DFT results

| Crystal | Space group | Functional | Energy of formation [eV/atom] |
|---|---|---|---|
| triclinic NaLi₂AlF₆ | P1̄ | r²SCAN+rVV10 | -3.49 |
| orthorhombic Na₄P₂S₇ | Fmm2 | r²SCAN+rVV10 | -0.87 |
| rhombohedral NaTbSe₂ | R3̄m | r²SCAN+rVV10 | -2.00 |
| orthorhombic Fe₂W₃O₁₂ | Pbcn | r²SCAN+U | -2.01 |